Ga-Zn-O in the amorphous phase (Ga:Zn at. ratio 5:1), O atom (bonded to 2 Ga and 1 Zn; 3.47 Å from the defect) at interstitial H (charge +1; as a hydroxyl; nearest metals Ga at 2.4 Å, Ga at 2.4 Å, Ga at 2.6 Å, Zn at 2.7 Å and Zn at 3.1 Å); LAK on r2SCAN geometries (remark: such values missed their lab check; a learned potential made the glass); quadrupole coupling C_Q of ¹⁷O 4.96 MHz
(111) surface of germanium with one H atop every top-layer Ge atom, etch step I(g) → I (on the site's own Ge), with none of the surface's bonds parted (the first reaction of I• near the Ge-Ge back bond of (*Ge)3GeI), surface unit cell of 1.25 nm²; r2SCAN+rVV10 (remark: its electronic state is in doubt; the saddle may be that of another motion; without the halogen atom's spin-orbit coupling); zero-point correction to the transition-state energy (relative to the separated reactants) 0.00 eV
amorphous-phase Al$_2$SiO$_5$, reaction Si-O + H2 → Si-H + H-O of one molecule with one Si-O bond, single typical site, bond length 1.64 Å, target Si coordination: 4 O, leaving O coordination: 1 Si and 2 Al, angles to the bond at O: 128°, 132°; r2SCAN+rVV10 (remark: barely checked against measurements; a learned potential made the glass; other bonds change too; probably about 0.2 eV too low, to judge by coupled cluster on molecules; the search is unsure in glasses with a metal); transition-state energy (relative to the free gas and the empty glass) 2.76 eV; activation barrier (from the molecule's lowest state beside the bond) 2.68 eV
zinc-blende InP in F-43m, Be on In's site next to P on In's site, charge 0, Cs symmetry, local vibrational mode: the 7th highest of 13 found about its light atoms, mostly of atoms other than the defect's Be and P, in a phonon gap; r²SCAN (remark: its lab check passed, but had no case like this; further local modes may be missing); harmonic wavenumber 265 cm-1
alpha-bismuth triselenide, $\mathrm{B_{i}}$ center; r2SCAN+rVV10; distance from the B atom to its nearest neighbour, Se (charge +3) 2.07 Å; distance from the B atom to its nearest neighbour, Se (charge +1) 2.08 Å
CH$_3$CH$_2$OH* → CH$_3$CHOH* + H* on EtCp-precovered Ir(111) (1.9 EtCp/nm²), 1.61 nm² surface supercell; r2SCAN+rVV10//rev-vdW-DF2 (remark: the same calculation in rev-vdW-DF2 missed its lab check on clean surfaces' barriers; it binds differently on the clean surface; the clean surface's cell may differ in width); energy of the transition state less that on the clean surface, both relative to the gas 0.17 eV
aluminium nitride (AlN), $\mathrm{V_{N}}$–$\mathrm{Sc_{Al}}$ pair, charge 0, spin 1/2, about Cs symmetry, nucleus: Al with 3 N at 1.89 to 1.92 Å, 2.99 Å from the atom with the most spin, mean of 2 alike; DD-PBE0 on HSE06 geometries (remark: the sign means little, as η is near 1); quadrupole coupling eQVzz/h of ²⁷Al -5.15 MHz
amorphous-phase Al$_3$O$_3$N, reaction Al-O + HCl → Al-Cl + H-O of one molecule with one Al-O bond, at one 1.81 Å bond picked for a low transition state, with the attacked Al bonded to 4 O and 1 N, and the leaving O to 3 Al at angles of 102° and 130° to the bond, before the molecule comes; r2SCAN+rVV10 (remark: a learned potential made the glass); Bader charge of the attacked Al 2.49 e; Bader charge of the leaving O -1.67 e